Simulation summary

We ran HSE06 on the Ge_C–C_i pair in cubic diamond (carbon) (most favourable atomic arrangement for each defect charge) (remark: the spin is unsure) and found that its relaxation volume in charge state 0 is 21.1 Å³, its lower bound over defect orientations of the formation energy change per unit tensile biaxial strain in the (001) plane, defect charge 0 is -1281 meV/%, its biaxial strain coefficient of the defect formation energy ((001) plane, tensile positive), highest value over all orientations, charge state 0 is -708 meV/%, its minimum ∂E_form/∂ε over orientations, uniaxial tension along [110] with lateral relaxation, charge state 0 is -683 meV/% and its dE_f/dε for uniaxial stress ∥ [110] (ε > 0 in tension, q = 0, max. over orientations) is -329 meV/%.